With DFT-PBEsol, we obtain for the band of the O-H stretch of hydrogen-bonded OH bonded to Si (the higher in wavenumber of 2 such; one mode per cell) at the reacting site before the step Sn-O-H* + HfCl4 → Sn-O-HfCl3* + HCl (earlier: SnCl4 binds at O-H and loses Cl as HCl, then H2O replaces the grafted group's Cl with OH, releasing HCl (three times)) on SiO$_2$(101) (α-cristobalite, 4.9 single silanols/nm²) (1.6 nm² cell) a mean bond length ⟨r⟩ of the stretching bonds of 0.998 Å.